monoclinic Na2HOBr (P2_1/m) | MACE-MPA-0+D3(BJ) (machine-learned potential) | softest optical mode frequency at q = 0 (negative if unstable) 57.53 1/cm
rhombohedral BaZn2Al (R-3m) | DFT-PBEsol | softest optical mode frequency at q = 0 (negative if unstable) 78.59 1/cm
orthorhombic BaPd2Al5 (Immm) | DFT-PBEsol | softest optical mode frequency at q = 0 (negative if unstable) 81.71 1/cm
CaSc4Ni5 (P4/mmm) | MACE-MPA-0 (machine-learned potential) | softest optical mode frequency at q = 0 (negative if unstable) 47.08 1/cm
tetragonal Fe2CoPt2Ni (P4mm) | EAM (force field) | softest optical mode frequency at q = 0 (negative if unstable) 66.94 1/cm
tetragonal Co2CuAl3 (P4/mmm) | DFT-PBEsol | softest optical mode frequency at q = 0 (negative if unstable) 136.1 1/cm
rhombohedral Pd3AuBi2Sb6 (R-3) | PET-OMat-S (machine-learned potential) | softest optical mode frequency at q = 0 (negative if unstable) 27.34 1/cm
rhombohedral Ti3In2 (R-3m) | DFT-PBEsol | softest optical mode frequency at q = 0 (negative if unstable) 108.8 1/cm
tetragonal Sc2RuBi (P4/mmm) | DFT-PBEsol | softest optical mode frequency at q = 0 (negative if unstable) 57.54 1/cm
hexagonal Zr3Rh2AuAl3 (P-62m) | PET-MAD-S 1.6 (machine-learned potential) | softest optical mode frequency at q = 0 (negative if unstable) 96.03 1/cm
tetragonal Ru2IrSi3 (P4/mmm) | DFT-PBEsol | softest optical mode frequency at q = 0 (negative if unstable) 86.74 1/cm
tetragonal YPt2Cu2 (I4/mmm) | DFT-PBEsol | softest optical mode frequency at q = 0 (negative if unstable) 80.05 1/cm